crystal	symmetry	system	functional	remark	defect formation energy [eV]
In2SbBi	I-42d	neutral Bi vacancy, 32-atom cell, from the pure elements	mBEEF	doubtful: it includes the strain energy of another functional's geometry	2.5
monoclinic ordered MgHf$_{0.5}$Ti$_{0.5}$N$_2$	P2/m, No. 10	V$_\text{Mg}$ (q = 0) (site 1 of 2), 32-atom supercell, elemental reference states	PET-OMat-S (machine-learned potential)	-	4.9
SnZrGe2O7	C2	neutral Sn interstitial, 33-atom cell, from the pure elements	LDA	doubtful: it includes the strain energy of another functional's geometry	2.6
monoclinic Sc$_3$ZrO	Cm, No. 8	V$_\text{Sc}$ (q = 0) (site 2 of 4), 30-atom supercell, elemental reference states	LDA	doubtful: it includes the strain energy of another functional's geometry	2.5
monoclinic Y$_5$S$_6$	C2/m, No. 12	V$_\text{Y}$ (q = 0) (site 2 of 3), S-rich case, periodic cell with 33 atoms	HSE06	doubtful: it includes the strain energy of another functional's geometry	-2.9
La5Rh2Ge	Fmmm	neutral Ge-on-Rh antisite, 32-atom cell, from the pure elements	PBEsol	-	-0.4
monoclinic InAl$_2$B$_3$N$_6$	Cm, No. 8	V$_\text{N}$ (q = 0) (site 1 of 6), 36-atom supercell, elemental reference states	LDA	doubtful: it includes the strain energy of another functional's geometry	4.3
AgSn4Sb5	I4/mmm	neutral Sb vacancy (next to 4 Ag and 2 Sn), 50-atom cell, from the pure elements	vdW-DF	doubtful: it includes the strain energy of another functional's geometry	0.0
Y3Rh2AuIn3	P31m	neutral Au-on-Rh antisite, 27-atom cell, from the pure elements	rVV10	doubtful: it includes the strain energy of another functional's geometry	-0.1
cubic Ir$_7$In	Fm$\bar{3}$m, No. 225	Ir$_\text{In}$ (q = 0), In-rich case, periodic cell with 32 atoms	PBEsol	doubtful	-0.3
trigonal In$_6$N$_4$PAs	P3m1, No. 156	As$_\text{In}$ (q = 0) (site 5 of 6), 36-atom supercell, elemental reference states	MS1	doubtful: it includes the strain energy of another functional's geometry	2.1
rhombohedral Ba$_8$Sr$_6$Ir	R$\bar{3}$, No. 148	V$_\text{Sr}$ (q = 0), 30-atom supercell, elemental reference states	optPBE-vdW	doubtful: it includes the strain energy of another functional's geometry	1.0